Computed values

## CaZnAgGa (space group F-43m)
DFT (LDA) results
density of states within about 0.2 eV of the Fermi level: 0.392 states/eV per atom
mean Fermi velocity: 7.813 10⁵ m/s

## α-magnesium sesquicarbide, +4.5% [001]/[010] shear strain
DFT-r2SCAN results
energy relative to the unstrained cell: 2.169 meV/atom
shear stress: 1.236 GPa

## Na2LiTaS4 (space group P-42m)
DSH+SOC results
computed band gap: 6.31 eV

## CsInSe2 (space group I-4m2)
MACE-MPA-0 (machine-learned potential) results
elastic constant C44: 12.58 GPa
Poisson's ratio (Hill average): 0.293
longitudinal speed of sound in a polycrystal: 2.823 km/s
transverse speed of sound in a polycrystal: 1.526 km/s
elastic Debye temperature: 155.5 K

## HgZn4Se2Te3 (space group R3m), -1.2% strain applied along the [11-20] axis
DFT-PBEsol results
remark: without LO-TO splitting
highest zone-center phonon frequency: 216 cm-1

## Cu2GaAl (space group C2/m)
DFT-r2SCAN results
mean distance from the Cu site to its 12 nearest neighbours: 2.668 Å

## RuPSe (space group P21/c), biaxially strained by +2.25% in the (001) plane, cell otherwise fixed
BLYP results
energy relative to the unstrained cell: 17.55 meV/atom
mean in-plane stress, positive in tension: 6.489 GPa

## Y2CuTe (space group R3m), fixed Y2PdTe cell
rev-vdW-DF2 results
density of states within about 0.2 eV of the Fermi level: 0.840 states/eV per atom
mean Fermi velocity: 2.699 10⁵ m/s

## Cd3ZnTe4 (space group Amm2), +3% strain applied along the [100] axis
DFT-HSE06 results
volume: 34.1 Å³/atom

## Cd2SiS4 (space group I-42m)
HLE17 results
computed band gap: 2.97 eV

## LiCo2Si (space group Fm-3m)
HISS results
volume: 9.6 Å³/atom

## Hf4RhIn (space group P4/mmm), -1.2% (001) biaxial strain
DFT (LDA) results
density of states within about 0.2 eV of the Fermi level: 0.728 states/eV per atom